DFT results

compound; symmetry; case; theory; result; measured
Ba4Si3GeO12; P1; -; PBEsol; "average high-frequency dielectric constant 3.132; long-wavelength index of refraction (isotropic average) 1.770"; -
SiC; Imm2; (010) in-plane biaxial strain of +2.25%; r2SCAN; calculated min. direct gap 2.096 eV; unstrained SiC (cubic, F-43m): smallest direct gap = 6.0 eV (300 K)